Computed values

- rhombohedral AlBSb2 (No. 160), +0.75% biaxial strain in the (0001) plane: r²SCAN (remark: doubtful: the average over energy may be far from the value at the Fermi level itself, and can even change the other way) density of states within about 0.2 eV of the Fermi level 0.020 states/eV per atom
- trigonal Al3BP3Sb (No. 156), on the lattice of Ga3BP3Sb: PBE density of states within about 0.2 eV of the Fermi level 0.150 states/eV per atom
- rhombohedral ordered Hf0.4Ti0.6N (No. 166): PBE density of states within about 0.2 eV of the Fermi level 0.374 states/eV per atom
- tetragonal CoCuHg2 (No. 123): PBE density of states within about 0.2 eV of the Fermi level 1.070 states/eV per atom, mean Fermi velocity 2.806 10⁵ m/s, spin polarisation near the Fermi level -67.77 %, largest spin moment on one atom 1.504 μB
- orthorhombic Ru3Co (No. 44): revTPSS density of states within about 0.2 eV of the Fermi level 0.989 states/eV per atom, mean Fermi velocity 4.097 10⁵ m/s, spin polarisation near the Fermi level 1.76 %, largest spin moment on one atom 0.752 μB
- LiCo2Tl (P63/mmc): PBE density of states within about 0.2 eV of the Fermi level 1.044 states/eV per atom, spin polarisation near the Fermi level -60.04 %, largest spin moment on one atom 1.422 μB
- hexagonal RuTiCN (No. 186), at 2 GPa: WC density of states within about 0.2 eV of the Fermi level 0.441 states/eV per atom
- tetragonal RuCoAl2 (No. 139), -1% uniaxial strain along [100]: PBEsol density of states within about 0.2 eV of the Fermi level 0.511 states/eV per atom, energy relative to the unstrained cell 1.248 meV/atom, uniaxial stress, positive in tension -3.149 GPa